Calculated properties

r²SCAN predicts that Ni9 Si2 Sn1 (space group P4/mmm, tetragonal) has a normalized volume derivative of the magnetic moment, (V/M)(dM/dV) of 3.08 and an incompressibility K of 218 GPa. r²SCAN predicts that Au1 Ge1 Se1 (space group Pca2_1, orthorhombic) has a bulk modulus of 84 GPa. r²SCAN gives Nb1 O3 Sr1 (space group R-3c, rhombohedral) a mean Sr Bader volume of 16.4 Å3, a mean Nb Bader volume of 9.8 Å3 and a mean O Bader volume of 13.1 Å3. r²SCAN gives Ca4 Pd1 Zn3 (space group Pmm2, orthorhombic) a reflectance at 450 nm of 59 %, a reflectance at 550 nm of 70 %, a reflectance at 633 nm of 68 % and a reflectance at 650 nm of 70 %. r2SCAN+rVV10 predicts that H6 Na2 O6 Ti1 (space group R-3, rhombohedral) has an average QTAIM charge of Na of 0.88 e, an average QTAIM charge of Ti of 2.41 e, an average QTAIM charge of O of -1.27 e and an average QTAIM charge of H of 0.58 e. r²SCAN gives C1 Co1 Ru2 Y1 (space group P4/mmm, tetragonal) a Re(ε) at 633 nm of 9.1 and an ε″(633 nm) of 22. r²SCAN gives L21 NdAg2In a minimum silver–indium bond distance d_min of 3.07 Å and a minimum neodymium–silver bond distance d_min of 3.07 Å. r2SCAN+rVV10 predicts that C12H12CoN8O2 (space group P2_1/c, monoclinic) has a minimum oxygen–hydrogen bond distance d_min of 0.98 Å, a minimum carbon–hydrogen bond distance d_min of 1.08 Å, a d_NN(N–N) of 1.16 Å, a minimum carbon–nitrogen bond distance d_min of 1.34 Å, a d_NN(C–C) of 1.38 Å and a minimum cobalt–nitrogen bond distance d_min of 2.09 Å. r²SCAN predicts that La1 S4 Sc2 Y1 (space group P2/m, monoclinic) has a partial DOS of La 5d states at E_F per eV and La atom of 0.66, a partial DOS of La 4f states at E_F per eV and La atom of 0.20, a partial DOS of Y 4d states at E_F per eV and Y atom of 0.73, a partial DOS of Sc 3d states at E_F per eV and Sc atom of 0.91 and a partial DOS of S 3p states at E_F per eV and S atom of 0.068. r2SCAN+U+rVV10 shifted to the HSE06 gap predicts that TlMnCl3 (space group Pnma) has a photon energy at which the direct absorption coefficient reaches 1 μm⁻¹ of 4.06 eV, a calculated blueshift of the absorption onset from the bandgap of 0.35 eV, a photon energy at which the direct absorption coefficient reaches 10 μm⁻¹ of 5.11 eV, an α at 589 nm (direct transitions only) of 0.00 per μm and a photovoltaic efficiency limit of a 0.5 μm film from direct optical transitions of 0.0 %. r²SCAN gives Bi1 Sb1 Sc2 Zr2 (space group I4mm, tetragonal) a calculated E_gap of 0.00 eV. r²SCAN predicts that As1 C3 Hf4 (space group P6_3/mmc, hexagonal) has a color coordinate L* of 69, a CIELAB red-green coordinate a* of 2, a CIE b* of -1 and a CIELAB chroma C* of 2.